According to r2SCAN meta-GGA, chalcopyrite ZnSiN₂ (+2.4% biaxial strain in the (001) plane) has an E_strain of 9.939 meV atom⁻¹ and a direction-averaged in-plane stress σ_ip (positive for tension) of 6.360 GPa.
According to SevenNet-l3i5 (machine-learned potential), Be₅STe₄ in R3m, #160 (+1% biaxial strain in the (10-10) plane) has an E_strain of 1.262 meV atom⁻¹ and a direction-averaged in-plane stress σ_ip (positive for tension) of 0.943 GPa.
At the DFT (PBEsol) level, InGa₂N₃ in Imm2, #44 (+2% biaxial strain in the (100) plane) shows an E_strain of 10.12 meV atom⁻¹ and a direction-averaged in-plane stress σ_ip (positive for tension) of 6.778 GPa.
According to r2SCAN meta-GGA, Hg₅SSeTe₃ in R3m, #160 (+1% uniaxial strain along [0001]) has an E_strain of 0.552 meV atom⁻¹ and a stress along the uniaxial loading direction (positive for tension) of 0.550 GPa.
At the r2SCAN meta-GGA level, K3RbGe2As4 in Cm (+1% uniaxial strain along [100]) shows an E_strain of 0.306 meV atom⁻¹ and a stress along the uniaxial loading direction (positive for tension) of 0.312 GPa.
According to DFT-LDA, rock-salt CaO (-1.5% uniaxial strain along [110]) has an E_strain of 2.023 meV atom⁻¹ and a stress along the uniaxial loading direction (positive for tension) of -3.247 GPa.
At the MACE-MPA-0 (machine-learned potential) level, Sc₂TeS in P6₃/mmc, #194 (-3.6% biaxial strain in the (0001) plane, other dimensions held) shows an E_strain of 34.06 meV atom⁻¹ and a direction-averaged in-plane stress σ_ip (positive for tension) of -7.981 GPa.
According to MEAM (force field), VPd₃ in Pm3̄m, #221 (+1.5% uniaxial strain along [111]) (remark: not the ground state) has an E_strain of 2.418 meV atom⁻¹ and a stress along the uniaxial loading direction (positive for tension) of 3.558 GPa.
At the DFT (PBEsol) level, Li₂CdGeSe₂Te₂ in Fmm2, #42 (+2% biaxial strain in the (010) plane, other dimensions held) shows an E_strain of 4.587 meV atom⁻¹ and a direction-averaged in-plane stress σ_ip (positive for tension) of 1.308 GPa.
At the BLYP+D3(BJ) level, Al2O3 in R3m (-1.5% biaxial strain in the (0001) plane) shows an E_strain of 7.382 meV atom⁻¹ and a direction-averaged in-plane stress σ_ip (positive for tension) of -8.868 GPa.
According to EAM (force field), Au₃Cu₅ in Cmmm, #65 (-2.4% biaxial strain in the (001) plane) has an E_strain of 8.319 meV atom⁻¹ and a direction-averaged in-plane stress σ_ip (positive for tension) of -4.408 GPa.
According to SCAN+rVV10, Al₂BAs₃ in I4̄m2, #119 (+0.75% biaxial strain in the (001) plane) has an E_strain of 1.036 meV atom⁻¹ and a direction-averaged in-plane stress σ_ip (positive for tension) of 1.145 GPa.
According to BEEF-vdW, Ga₄AlP₄As in Imm2, #44 (+1.6% biaxial strain in the (010) plane, other dimensions held) has an E_strain of 5.608 meV atom⁻¹ and a direction-averaged in-plane stress σ_ip (positive for tension) of 2.728 GPa.
According to MACE-MPA-0 (machine-learned potential), TiMnRhGe in F-43m (+1.6% biaxial strain in the (001) plane, other dimensions held) has an E_strain of 7.583 meV atom⁻¹ and a direction-averaged in-plane stress σ_ip (positive for tension) of 5.239 GPa.
At the Stillinger-Weber (force field) level, Cd₂Zn₂Se₃Te in Pm, #6 (+6.75% shear strain between [001] and [010]) shows an E_strain of 11.89 meV atom⁻¹ and a σ_shear of 2.090 GPa.
At the MACE-MPA-0 (machine-learned potential) level, TiNbAu in P4/nmm (+1.6% uniaxial strain along [100]) shows an E_strain of 1.552 meV atom⁻¹ and a stress along the uniaxial loading direction (positive for tension) of 1.777 GPa.
At the PET-MAD-S 1.6 (machine-learned potential) level, CuAl2-type Ta2Ni in I4/mcm (+1.5% biaxial strain in the (001) plane) shows an E_strain of 7.584 meV atom⁻¹ and a direction-averaged in-plane stress σ_ip (positive for tension) of 5.227 GPa.
According to DFT (PBEsol), B3 BeSe (+1% biaxial strain in the (001) plane, other dimensions held) has an E_strain of 1.793 meV atom⁻¹ and a direction-averaged in-plane stress σ_ip (positive for tension) of 1.769 GPa.
According to vdW-DF-C09, C in R3̄m, #166 (+3.6% uniaxial strain along [0001], other dimensions held) has an E_strain of 1.950 meV atom⁻¹ and a stress along the uniaxial loading direction (positive for tension) of 1.774 GPa.
At the DFT (PBEsol) level, Pb2Sn2SSe3 in Pmm2 (+1.5% uniaxial strain along [010]) shows an E_strain of 2.483 meV atom⁻¹ and a stress along the uniaxial loading direction (positive for tension) of 1.933 GPa.
According to DFT (PBEsol), MgCd2Zn4O7 in Cm (-1% biaxial strain in the (001) plane) has an E_strain of 1.593 meV atom⁻¹ and a direction-averaged in-plane stress σ_ip (positive for tension) of -2.497 GPa.
At the SevenNet-l3i5 (machine-learned potential) level, L12 Pt3Ag in Pm-3m (+0.8% biaxial strain in the (001) plane) shows an E_strain of 0.899 meV atom⁻¹ and a direction-averaged in-plane stress σ_ip (positive for tension) of 1.077 GPa.
At the r2SCAN meta-GGA level, MgTe in F4̄3m, #216 (-1.2% uniaxial strain along [110]) shows an E_strain of 0.602 meV atom⁻¹ and a stress along the uniaxial loading direction (positive for tension) of -0.477 GPa.
At the revTPSS level, GaBP2 in P3m1 (+3% biaxial strain in the (0001) plane) shows an E_strain of 19.84 meV atom⁻¹ and a direction-averaged in-plane stress σ_ip (positive for tension) of 6.568 GPa.